Simulation summary

Nb2Ta3C5 (R-3m, #166) / LAK / D(E) averaged from about 0.2 eV below to about 0.2 eV above EF 0.310 states/eV per atom
NiCoPtSi6 (P3m1, #156) / PBEsol / D(E) averaged from about 0.2 eV below to about 0.2 eV above EF 0.196 states/eV per atom
CrFeO4, ultrathin sheet, +1.5% in-plane uniaxial strain perpendicular to the shortest lattice vector / PBE+U / D(E) averaged from about 0.2 eV below to about 0.2 eV above EF 0.076 states/eV per atom / electron spin polarization in an energy window around EF 100 % / maximum local spin moment 3.467 μ_B
Nb2Zr3C5 (I4/mmm, #139), external pressure of 20 GPa / PBEsol / D(E) averaged from about 0.2 eV below to about 0.2 eV above EF 0.287 states/eV per atom
AlB2-type NbB2 (P6/mmm, #191) / r²SCAN+rVV10 / D(E) averaged from about 0.2 eV below to about 0.2 eV above EF 0.323 states/eV per atom / mean Fermi velocity ⟨vF⟩ 8.495 10⁵ m/s / VRH shear modulus G 204.0 GPa / E_VRH 498.6 GPa / elastic stiffness c11 603.7 GPa / elastic stiffness c12 132.0 GPa; vs experiment: Young's modulus 630 GPa
Ta4GeC3 (P-43m) / PBEsol / D(E) averaged from about 0.2 eV below to about 0.2 eV above EF 0.371 states/eV per atom
Ge2InSbTe5 (R3m, #160) / r²SCAN+rVV10 (remark: doubtful) / D(E) averaged from about 0.2 eV below to about 0.2 eV above EF 0.201 states/eV per atom
FeMnNb2 (P4/mmm, #123) / LDA / D(E) averaged from about 0.2 eV below to about 0.2 eV above EF 0.837 states/eV per atom / mean Fermi velocity ⟨vF⟩ 3.190 10⁵ m/s / electron spin polarization in an energy window around EF 43.17 % / maximum local spin moment 0.788 μ_B
CuGeAl2S5 (P3m1) / LDA (remark: doubtful) / D(E) averaged from about 0.2 eV below to about 0.2 eV above EF 0.337 states/eV per atom
Ag2Au5 (R-3m, #166), +0.75% equibiaxial strain in (0001) / r²SCAN+rVV10 / D(E) averaged from about 0.2 eV below to about 0.2 eV above EF 0.274 states/eV per atom
YSc2N3 (I4/mmm, #139), lattice parameters set to Sc2InN3 values / PBE / D(E) averaged from about 0.2 eV below to about 0.2 eV above EF 0.025 states/eV per atom
In3Ag3Sb2 (Pmm2, #25), external pressure of 4 GPa / WC / D(E) averaged from about 0.2 eV below to about 0.2 eV above EF 0.395 states/eV per atom
Si3C2 (Cm), +0.8% uniaxial strain along [010] / PBEsol / D(E) averaged from about 0.2 eV below to about 0.2 eV above EF 0.152 states/eV per atom
Be2Ta (Fd-3m), at 3 GPa / r²SCAN / D(E) averaged from about 0.2 eV below to about 0.2 eV above EF 0.524 states/eV per atom
Sr5Zn4Al (P4/mmm) / PBEsol / D(E) averaged from about 0.2 eV below to about 0.2 eV above EF 0.664 states/eV per atom / VRH shear modulus G 16.12 GPa / E_VRH 43.03 GPa / elastic stiffness c11 51.01 GPa / elastic stiffness c12 41.51 GPa / elastic stiffness c13 37.30 GPa
Ga2Sn (P63/mmc) / LDA (remark: doubtful) / D(E) averaged from about 0.2 eV below to about 0.2 eV above EF 0.361 states/eV per atom